Formula  Method  Remark  Shortest interatomic distance to Ir at the equilibrium adsorption site (lowest in energy) [angstrom]  Height above the topmost atom of the clean surface at the most stable adsorption site [angstrom]  net Bader charge at the lowest-energy adsorption site [e]  Magnitude of the adatom's Hirshfeld magnetic moment (spin only) at the lowest-energy site [Bohr magnetons]  ΔE(hcp − fcc) [eV]
a single Ag adatom on Ir(111) under 3% of biaxial tension  r²SCAN+rVV10  the program warned about an electronic state  2.72  2.16  0.23  0.00  0.039